Calculated properties

With DFT-r2SCAN, we obtain for Cu at the Σ5 (310)[001] symmetric tilt grain boundary in fcc Al (most stable interstitial site, one solute atom per 1.01 nm²) (remark: this method missed its lab check) a segregation energy ΔE_seg from a bulk Al substitutional site (negative if bound) of -0.45 eV.